First-principles data

crystal	space group	case	method	remark	result
ZnHgSeTe	R3m, #160	Cu-for-Hg substitution (Cu$_\text{Hg}$), 1 in every 7 substituted	PBE+D3(BJ)	doubtful: it includes the strain energy of another functional's geometry	energy of substitution 0.95 eV
NiPt$_{2}$CoSi$_{4}$	Pm, #6	neutral antisite Co on the Pt sublattice (Co$_\text{Pt}$) (next to 2 Co, 2 Pt and 6 Si), 32-atom supercell, elemental reference states	MACE-MPA-0 (machine-learned potential)	-	formation enthalpy 0.38 eV
HgPBr	Cm, #8	2D slab, thickness 1 layer	DFT (LDA)	doubtful	DOS within ~0.2 eV of E$_{F}$ 0.058 states/eV per atom
GaIn$_{3}$Se$_{3}$S	Pm, #6	2D slab, 3-layer slab	DFT-r2SCAN	doubtful	conduction band minimum below the vacuum level 4.22 eV